DFT results

ordered GaP0.25As0.5Sb0.25 (I-4) / r2SCAN+rVV10+SOC / average electron effective mass: 0.06 m₀
SrGaP (P3m1) / BEEF-vdW / average electron effective mass: 0.42 m₀
ordered Sc0.5In0.5YN2 (C2/m) / DFT-PBEsol / average electron effective mass: 0.37 m₀
CuC2NH2I (P-1) / r2SCAN+D3(BJ) (remark: doubtful) / average electron effective mass: 2.00 m₀
PbH2CdO2Cl2 (P3m1) / DFT-PBEsol / average electron effective mass: 0.32 m₀
Zn6TeS4Se (Cm) / AK13 / average electron effective mass: 0.28 m₀
AgMgSbO4 (I-4) / DFT-r2SCAN / average electron effective mass: 0.40 m₀
MgZrIrIn (F-43m) / MS2 / average electron effective mass: 1.06 m₀
ordered AgCl0.75Br0.25 (I-42m) / r2SCAN+D3(BJ)-ATM / average electron effective mass: 0.30 m₀
GaAl6P7 (I-4m2) / r2SCAN+rVV10 (remark: doubtful) / average electron effective mass: 0.34 m₀
LiO2Cl (C2/c) / GAM / average electron effective mass: 0.86 m₀
LiNbOsPb (F-43m) / DFT-PBEsol / average electron effective mass: 0.40 m₀
RbNaZnO2 (C2/c) / DFT-PBEsol / average electron effective mass: 0.31 m₀
PInO3 (Cmc21) / BLYP / average electron effective mass: 0.49 m₀
Sr2AuAs (R3m) / DFT-PBEsol (remark: doubtful: the gap is so narrow that the bands may be inverted) / average electron effective mass: 0.38 m₀
Sr2CaSe3 (P-3m1) / DFT-PBEsol / average electron effective mass: 0.37 m₀
MgCdZnSe3 (P3m1) / DFT-PBEsol / average electron effective mass: 0.10 m₀
K2TlPO4 (I-42m) / HLE16 (remark: doubtful) / average electron effective mass: 1.58 m₀
Be6TeO5 (P31m) / DFT (LDA) / average electron effective mass: 0.69 m₀
In3Ga3S3Te2Se (P31m) / rVV10 / average electron effective mass: 0.79 m₀
InSbO3 (Pna21) / DFT-r2SCAN / average electron effective mass: 0.92 m₀
CaMgSe2 (R-3m) / TASK / average electron effective mass: 0.44 m₀
Sr2Mg3AsP7 (Cm) / DFT-r2SCAN / average electron effective mass: 0.43 m₀
RbNaMg2As2 (P4mm) / DFT-r2SCAN / average electron effective mass: 0.17 m₀
Sc2Se2Te (Immm) / AK13 / average electron effective mass: 1.01 m₀
YGaCO (R-3m) / DFT (LDA) / average electron effective mass: 0.55 m₀
ordered Zn0.25Cd0.5Hg0.25S (P-42m) / rev-vdW-DF2 / average electron effective mass: 0.08 m₀
In6P5As (C222) / DFT-r2SCAN / average electron effective mass: 0.06 m₀
BaPbSe2 (P4/mmm) / TASK / average electron effective mass: 0.21 m₀
Al6P2As3Sb (P-4m2) / DFT-HSE06 (remark: doubtful) / average electron effective mass: 0.32 m₀
Ba2SiS2Se2 (P21/m) / DFT (LDA) (remark: doubtful) / average electron effective mass: 1.01 m₀
NaSnCl3 (R3c) / vdW-DF / average electron effective mass: 1.24 m₀